{"formula": "ordered Zr₀.₂Ti₀.₈N", "sg": "C2/m", "case": "(100) surface, 4.4 Å slab", "xc": "BLYP", "WF [eV]": 3.46}
{"formula": "211 MAX phase Nb₂AlC", "case": "(101̄0) surface, 13.5 Å slab", "xc": "r2SCAN", "WF [eV]": 4.02}
{"formula": "Hf₂TiVO₈", "sg": "P1", "case": "v_Hf[0] center (site 1 of 2), simulation box of 36 atoms", "xc": "r2SCAN", "average displacement of first-nearest-neighbor atoms away from the defect site [angstrom]": 0.160, "greatest distance moved by any host atom [angstrom]": 0.365}
{"formula": "GaAl2P3", "sg": "I-4m2", "xc": "GW (G0W0@PBE)", "calculated band gap [eV]": 2.20}
{"formula": "InGaZnO4", "sg": "R3m", "xc": "PBEsol", "atomic volume [Å³ per atom]": 11.7}
{"formula": "ordered Ge₀.₅Si₀.₅O₂", "sg": "C222₁", "case": "(110) surface, 10.0 Å slab", "xc": "PBE", "ionization potential [eV]": 8.05}
{"formula": "Cs₂PdCl₆", "sg": "Fm3̄m", "xc": "LDA", "E_form [eV per atom]": -1.57}
{"formula": "Pb₃ZrTi₂O₉", "sg": "Pmm2", "xc": "HSE06", "calculated largest Eg near the Fermi energy [eV]": 3.521, "calculated HOMO-LUMO energy gap ΔEHL [eV]": 3.521}